First-principles data

crystal	symmetry	case	method	remark	result
zincite (ZnO)	-	Mo$_{Zn}$ center, charge +3, spin 1/2, about Cs symmetry, nucleus: Zn with 4 O at 1.90 to 2.20 Å, 3.12 Å from the atom with the most spin, mean of 2 alike	PBEsol on HSE06 geometries	-	quadrupole coupling eQVzz/h of ⁶⁷Zn 39.5 MHz; net spin on the atom (in its Voronoi cell) 0.009 electrons
Ir(CH2CHCHCH)Cp adsorbed on Ir(100)	-	-	rev-vdW-DF2	-	net Bader charge on the adsorbate 0.15 e; work function change on adsorption (one adsorbate per 1.86 nm²) -1.23 eV; highest harmonic wavenumber of the adsorbate 3160 cm-1
Mo3 Si1	Pm-3n	ruthenium diffusion via vacancies, on the Mo sublattice, in a pair with one Mo vacancy	PBEsol on r2SCAN geometries	the same calculation in r2SCAN missed its lab check; an upper bound	activation energy of diffusion at a fixed vacancy concentration 2.56 eV
SiO$_2$(101) (α-cristobalite, 4.9 single silanols/nm²)	-	reaction O-SiH2(NMe2)* + NH3 → O-SiH2(NH2)* + HNMe2 (co-reactant's ligand exchange; following O-H* + SiH2(NMe2)2 → O-SiH2(NMe2)* + HNMe2; the grafted Si is bonded to one O of the surface), in-plane supercell area of 1.63 nm²	r2SCAN+rVV10	-	zero-point correction to the activation barrier (from the adsorbed state) 0.07 eV; zero-point correction to the transition-state energy (relative to the separated reactants) 0.17 eV; zero-point correction to the adsorption energy before reaction 0.09 eV; zero-point correction to the reaction energy (from the separated reactants to the separated products) 0.04 eV
cleavage of Al(CH$_3$)ClI* into Al(CH$_3$)I* and Cl* on the Al/Cu-terminated (101) surface of θ-phase CuAl$_2$	-	-	r2SCAN+rVV10//rev-vdW-DF2	this method puts whole depositions too far uphill	reaction energy (each species adsorbed separately) -0.01 eV
aqueous-phase F⁻ attack that cleaves the Si–N bond of the SiN_x model cluster SiF$_3$-NHSiF$_3$	-	3 added explicit waters, c(etchant) = 1 mol/L, along the associative path	ωB97M-V/C-PCM//B3LYP-D4	this method missed its lab check; the change with temperature is unreliable; ωB97M-V's Si-N barriers are far below those from measured etch rates	log10 of the Eyring rate per bond in s⁻¹ (80 °C, 1 mol/L of etchant) 3.9
a-In-Zn-O (cation ratio In:Zn = 1:2)	-	O atom (bonded to 2 In and 2 Zn; 2.94 Å from the defect) at interstitial H (charge -1; as a hydroxyl; nearest metals Zn at 2.5 Å, Zn at 2.5 Å, In at 2.7 Å, In at 2.9 Å and Zn at 3.0 Å)	LAK on r2SCAN geometries	such values missed their lab check; a learned potential made the glass; it may ionize in a larger cell; metals trap two of the electrons, and in HSE06 such forms are almost never as stable as charge +1; includes a lasting rearrangement of the glass	quadrupole coupling C_Q of ¹⁷O -3.12 MHz
monoclinic As$_2$Se$_3$	P2$_1$/c	Li$_{As}$ center, site 4e (3 × Se, mean bond length 2.42 Å)	r2SCAN+rVV10 with HSE06 band edges	a further charge may be stable	highest stable charge 2 e; lowest stable charge -2 e
hydrogen interstitial defect in a-In-Zn-O, In/Zn = 1/5	-	mean over 16 sites with 3 Zn around the hydroxyl's O, Fermi level at the conduction band minimum, against ½H2	HSE	a learned potential made the glass; not checked against measurements	formation energy (charge +1) -0.89 eV
conversion of adsorbed cod and O into adsorbed cyclo[CH$_2$CH$_2$CHCHCH$_2$CHCHCH] and OH on Pt(111)	-	cod: 1,5-cyclooctadiene	rev-vdW-DF2	this method missed its lab check	activation barrier from the separately adsorbed reactants 0.98 eV
Mo(110)/wz-Al$_{0.67}$Sc$_{0.33}$N(0001)/Mo(110) heterostructure under short-circuit conditions	-	8 cation planes thick, ordered alloy with zigzag chains of the rarer cation, bcc Mo strained to fit the film, abrupt single-domain model, with Pt in place of the metal of the electrode's first plane at its top interface, polarized toward the top interface, at the interface that the polarization points toward	r2SCAN+rVV10	not checked against measurements; an electrode reconstructed	distance from the film's outermost cations to the electrode's first plane 2.43 Å; buckling of the electrode's first plane 0.39 Å; Bader charge of the nearer half of the electrode -5.31 e/nm²; mean Bader charge of the film's outermost N -2.18 e; greatest height of the film's N beyond its outermost cations -0.48 Å
R3m γ-InSe with 3.12% Cl_Se (Cl concentration 5.3×10²⁰ cm⁻³)	-	layered bulk, periodic neutral impurities, site with 3 In neighbors in the layer's upper half (z), cell held at the host r2SCAN+rVV10 lattice, SOC neglected	LAK on r2SCAN+rVV10 geometries	the same calculation in HSE06 missed its lab check	rise of the absorption edge (undoped host with as many electrons in rigid bands) 0.749 eV; optical effective mass (undoped host with as many electrons in rigid bands) 0.353 m_e; unscreened plasma energy (undoped host with as many electrons in rigid bands) 1.44 eV
a free-standing (100) film of 6 cation layers cut from polar orthorhombic (Pca21) ZrO2	-	polar axis c, 1×2 cell, bare, doped with 1 Y for Zr and 1 interstitial H per 51 Å² cell, dopants in the second cation layer	one-shot HSE06 on r2SCAN+rVV10 orbitals and geometries	not checked against measurements; the doped film is only metastable; includes a move of the H to the surface	solution energy (taking up bixbyite Y2O3 and H2O and giving off monoclinic ZrO2) -0.769 eV per Y
a-Ga-Zn-O (cation ratio Ga:Zn = 1:2)	-	O atom (neighbours Ga at 1.81 Å (which has 4 O), Zn at 1.91 Å (3 O), Zn at 1.93 Å (4 O); 3.91 Å from the defect) at an O vacancy holding one H (charge 0; as H on metal; the missing O was bonded to 1 Ga and 3 Zn; nearest metals Ga at 2.0 Å, Zn at 2.0 Å, Zn at 2.3 Å, Zn at 2.4 Å and Ga at 3.6 Å)	LAK on r2SCAN geometries	a learned potential made the glass; this form is never the stable one in HSE06	net s spin on the atom (in its PAW sphere) 0.004 electrons; net p spin on the atom (in its PAW sphere) 0.038 electrons
Ru1 Si1	Pm-3m	silicon vacancy migration, self-diffusion	PBEsol on r2SCAN geometries	not checked against measurements; activation energies built on it missed their lab check	migration barrier (in all three dimensions) 1.96 eV
SiH$_3$SiHSiH$_3$ adsorbed on Si-terminated PtSi(011) (b < a < c) precovered with 5.1 F nm⁻²	-	in-plane cell area 1.58 nm²	rev-vdW-DF2	-	net Bader charge on the adsorbate 0.38 e; work function change on adsorption -0.24 eV; highest harmonic wavenumber of the adsorbate 2189 cm-1